We ran PBE on tetragonal TaHfC2 (space group P4/mmm, No. 123) and found that its density of states within about 0.2 eV of the Fermi energy is 0.265 states/eV per atom and its Fermi velocity averaged over the Fermi surface is 8.083 10⁵ m/s.

When tetragonal osmium(IV) oxide (space group P42/mnm, No. 136) (under an applied pressure of 7.5 GPa) is calculated with PBE, the density of states within about 0.2 eV of the Fermi energy is 0.466 states/eV per atom.